ordered SnZr0.5Ti0.5O3 (#25) by PBE (remark: doubtful) -> mean electron mass 0.34 electron masses